Computed values

## PbZn4S4Te [R3m]
HSE results
calculated band-gap energy: 0.80 eV

## GaAlAu4Mg2Ca2 [#21]
HSE results
ΔH_f: -0.60 eV per atom

## Hf3CB2 [#139]
WC results
remark: doubtful: it includes the strain energy of another functional's geometry
ΔH_f: -0.60 eV per atom

## Pd4TiZrHf6 [#107]
r²SCAN results
mean atomic volume: 19.0 Å^3/atom